Calculated properties

We ran r²SCAN on HfZr2RuN4 in P-6m2 (on the lattice of HfZr2TiN4) and found that its average nearest-neighbor distance is 2.230 Å and its average of the 6 shortest interatomic distances from the Ru site is 2.219 Å.
We ran r²SCAN on Pt₃Si₂ in P3̄m1, No. 164 (at the lattice parameters of Ir₃Si₂) and found that its average nearest-neighbor distance is 2.413 Å and its d_avg (Pt site to first-shell neighbours) is 2.686 Å.
When HfCuGa₂ in P4/mmm, No. 123 (at the lattice parameters of TaCuGa₂) is calculated with r²SCAN, the average nearest-neighbor distance is 2.724 Å and the average of the 12 shortest interatomic distances from the Hf site is 2.742 Å.
We ran r²SCAN on PbWF6 in Fm-3m (on the lattice of CaWF6) and found that its average nearest-neighbor distance is 1.965 Å and its average of the 6 shortest interatomic distances from the Pb site is 2.287 Å.
When MnAu₄ in I4/m, No. 87 (at the lattice parameters of TiAu₄) is calculated with r²SCAN, the average nearest-neighbor distance is 2.843 Å and the average of the 12 shortest interatomic distances from the Mn site is 2.874 Å.
We ran r²SCAN on ordered Mg₀.₂Cd₀.₂Hg₀.₆S in R3m, No. 160 (biaxially strained by -4.5% in the (101̄0) plane, cell otherwise fixed) and found that its average nearest-neighbor distance is 2.438 Å, its shortest bond length from Mg to its first coordination sphere is 2.375 Å and its longest Mg–neighbour distance in the first coordination sphere is 2.421 Å.
We ran r²SCAN on La₂ZnSi in Amm2, No. 38 (at the lattice parameters of La₂AlSi) and found that its average nearest-neighbor distance is 2.884 Å and its average of the 2 shortest interatomic distances from the Zn site is 2.551 Å.
We ran HSE on CuMn₂InS₄ in I4̄2m, No. 121 (at the lattice parameters of CuMn₂InSe₄) and found that its average nearest-neighbor distance is 2.533 Å and its average of the 4 shortest interatomic distances from the S site is 2.544 Å.